Computed values

compound & symmetry & method & mean atomic volume [Å³/atom] \\
\hline
orthorhombic AuCu₂Mg & F222 & HSE06 & 14.8 \\
tetragonal RhCo & P4/mmm & r2SCAN & 12.7 \\
Co4Pd5Ni4 & I4/m & PBEsol & 12.2 \\
trigonal InGeTe₃ & P3̄1m & vdW-DF-cx & 31.5 \\
Ta3Al2 & P4/mbm & PBEsol & 16.6 \\
orthorhombic YRhGa & Pnma & PBEsol & 18.4 \\
monoclinic Zr₂IrZn & P2₁/m & PBEsol & 18.3 \\
monoclinic YWN₃ & C2/c & r2SCAN & 15.2 \\